Computed values

formula & space group & case & functional & surface energy γ [J m-2] \\
\hline
Cs2AgGaF6 & Fm-3m & (110) surface, 9.5 Å film & CHGNet 0.3.0 (machine-learned potential) & 0.2 \\